Simulation summary

crystal  space group  system  theory  result
CuHgInTe3  No. 20  -  HSE06  E_f -0.38 eV/atom
BaCdGa4O8  No. 44  -  HSEsol  net magnetic moment μ 0.00 μB per atom
Bi2S3  No. 166  -  r²SCAN+rVV10, harmonic  lowest zone-center optical phonon frequency from r2SCAN (imaginary modes shown as negative) 41 1/cm; r2SCAN maximum zone-center phonon frequency without the nonanalytic correction 269 1/cm; lowest cell-doubling phonon frequency (r2SCAN, negative if imaginary) 17 1/cm; frequency of the most unstable phonon mode from r2SCAN (negative, or 0 if all modes are stable) 0 1/cm; maximum phonon frequency (r2SCAN) 270 1/cm; r2SCAN phonon frequency averaged over all modes 149 1/cm
HfTaN  No. 129  (110) face  r²SCAN  E_surf 2.05 J/m^2